Formula, Space group, System, Method, Result, experimental value
PtNiSi2, Pmn21, -, DFT (PBE), lattice constant a 3.523 Å; lattice constant b 5.403 Å; lattice constant c 5.836 Å, -
AgZn2, P63/mmc, -, r2SCAN meta-GGA, lattice constant a 5.087 Å; lattice constant c 8.038 Å; density 8.798 g/cm³; mean distance to the nearest neighbour 2.616 Å; mean distance from Zn to its 6 nearest neighbours 2.529 Å, -
GaAlPSb, I212121, -, DFT (PBE), lattice constant a 5.851 Å; lattice constant b 5.851 Å; lattice constant c 11.77 Å, -
GeSi2N4, "I-42d, tetragonal", "substitutional C on the N site, 1-in-16 replacement", DFT (PBE), lattice constant a 6.609 Å; lattice constant c 6.707 Å; mean distance from the doped site to its 3 nearest neighbours 1.860 Å; change in volume per atom 1.161 %, -
Se, P3121, -, DFT (PBEsol), lattice constant a 4.037 Å; lattice constant c 5.128 Å, "a = 4.36, c = 4.96 Å (γ)"
PtPdRu2Si4, "Pm, monoclinic", "substitutional Zn on the Ru site (site 2 of 2), with 25% zinc", DFT (PBE), lattice constant a 5.477 Å; lattice constant b 3.506 Å; lattice constant c 6.175 Å; mean distance from the doped site to its 6 nearest neighbours 2.652 Å; change in volume per atom 3.918 %, -
Nb4VC2N3, "P-6m2, hexagonal", -, DFT (PBE), lattice constant a 2.964 Å; lattice constant c 14.12 Å, -
InAlS3, "R3c, rhombohedral", -, DFT (PBEsol), lattice constant a 6.296 Å; lattice constant c 16.82 Å, -